First-principles data

At the DFT-HSE06 level, CrP₃O₉(001) surface in P2₁/c (terminated by O (out of 3 O) over CrO (out of CrO₃), O, O, P, P, a half-occupied layer of O, O, O (out of CrO₂), 2 O (out of 3 O) and P, from the bulk band edges) shows a CBM depth below vacuum of 2.93 eV. According to DFT-r2SCAN, Tb₃GaO₆(110) surface in Cmc2₁ (terminated by O over Tb, from the bulk band edges) (remark: 4f levels left out) has a CBM depth below vacuum of 1.24 eV. At the r2SCAN+rVV10 level, TeO₂(100) surface in C2/c (terminated by O over Te, from the bulk band edges) shows a CBM depth below vacuum of 4.06 eV. According to r2SCAN+rVV10, TlF(100) surface in Pbcm (terminated by Tl over F, from the bulk band edges) has a CBM depth below vacuum of 2.72 eV. At the DFT-r2SCAN level, CuBS₂(100) surface in P2₁ (terminated by S over Cu, from the bulk band edges) shows a CBM depth below vacuum of 4.30 eV. At the DFT-HSE06 level, CuAuAl₂Te₄(101) surface in I4̄ (terminated by Cu over Te, from the bulk band edges) shows a CBM depth below vacuum of 3.50 eV. At the DFT-HSE06 level, ZrSeS₂(102) surface in P2₁/m (terminated by a half-occupied layer of S over Se, a half-occupied layer of S and Zr, from the bulk band edges) shows a CBM depth below vacuum of 4.48 eV. At the DFT-r2SCAN level, Ba₂InGaO₅(110) surface in Imma (terminated by a half-occupied layer of InO over Ba, from the bulk band edges) shows a CBM depth below vacuum of 2.11 eV. According to DFT-r2SCAN, SrAg₂TiS₄(010) surface in I222 (terminated by 2 S over SrAg₂Ti, from the bulk band edges) has a CBM depth below vacuum of 4.74 eV. According to r2SCAN+rVV10, Ag₂In₂TeS₃(001) surface in C2 (terminated by Ag over Te, from the bulk band edges) has a CBM depth below vacuum of 4.74 eV. At the DFT-r2SCAN level, the (101) surface of SrCuF4 in I4/mcm (ending in F over Sr, from the bulk band edges) shows a CBM depth below vacuum of 3.36 eV. At the DFT-HSE06 level, Sr₃Zr₂O₇(110) surface in I4/mmm (terminated by a half-occupied layer of O over Sr₃Zr₂O₃, from the bulk band edges) shows a CBM depth below vacuum of 1.79 eV. At the DFT-r2SCAN level, the (110) facet of two-layer pseudowollastonite (CaSiO₃) (terminated by a half-occupied layer of CaO₂ over O, CaSiO, O, O, CaSi and 2 O, from the bulk band edges) shows a CBM depth below vacuum of 1.10 eV. According to DFT-HSE06, MnW₂Se₂S₄(100) surface in Pc (terminated by S over W, S and Se, from the bulk band edges) has a CBM depth below vacuum of 4.48 eV. At the DFT-r2SCAN level, MnSiN₂(010) surface in Pna2₁ (terminated by N over MnSi, from the bulk band edges) shows a CBM depth below vacuum of 2.34 eV. According to r2SCAN+U, K₂MnV₂O₇(001) surface in P4̄2₁m (terminated by 2 K over 2 O, from the bulk band edges) has a CBM depth below vacuum of 1.08 eV. At the DFT-HSE06 level, CoTi₂O₂(PO₄)₂(100) surface in P2₁/c (terminated by a half-occupied layer of Co over O, from the bulk band edges) shows a CBM depth below vacuum of 3.89 eV. According to DFT-r2SCAN, the (001) surface of CuCd2InS4 in I-42m (ending in half a plane of Cd over 2 S, from the bulk band edges) has a CBM depth below vacuum of 4.14 eV. At the DFT-r2SCAN level, the (101̄7) facet of alpha-BBO (BaB₂O₄) (terminated by O over O (out of BO), B, BaO₂, B (out of BO) and 2 O, from the bulk band edges) shows a CBM depth below vacuum of 1.68 eV. According to DFT-HSE06, orthorhombic Y₂Mo₃O₁₂(100) surface in Pbcn (terminated by O over O and MoO, from the bulk band edges) has a CBM depth below vacuum of 3.70 eV. At the DFT-HSE06 level, LaAsTe(001) surface in Pnma (terminated by LaTe over As, from the bulk band edges) shows a CBM depth below vacuum of 3.71 eV. At the DFT-HSE06 level, La₂Si₃O₉(100) surface in C2/m (terminated by O over LaO, from the bulk band edges) shows a CBM depth below vacuum of 0.72 eV. At the DFT-r2SCAN level, the (100) surface of cristobalite-type BPO4 in I-4 (ending in half a plane of O over O, from the bulk band edges) shows a CBM depth below vacuum of 2.51 eV. According to DFT-r2SCAN, BaMg₂P₂(001) surface in I4/mmm (terminated by a half-occupied layer of Ba over P, from the bulk band edges) has a CBM depth below vacuum of 0.82 eV.